[r2SCAN+rVV10] TiOS [P4/nmm]: enthalpy of formation = -2.26 eV/atom
[r2SCAN+rVV10] Ag5Au3Hg4P8 [No. 10]: enthalpy of formation = -0.07 eV/atom
[r2SCAN+U+rVV10] BaCrCl4 [No. 140]: enthalpy of formation = -2.11 eV/atom
[r²SCAN] Fe3Si [No. 194]: enthalpy of formation = -0.16 eV/atom; vs experimental value: Fe3Si (Fm-3m): formation enthalpy = -93.8 kJ/mol (298 K)
[HSEsol] Li6TeS2 [No. 189]: enthalpy of formation = -1.27 eV/atom
[GGA-PBE] LiCoPtAl4 [P4/mmm]: enthalpy of formation = -0.57 eV/atom
[r²SCAN] KPdF3 [Pnma]: enthalpy of formation = -2.13 eV/atom
[r2SCAN+rVV10] MoTcBr7 [No. 8]: enthalpy of formation = -0.61 eV/atom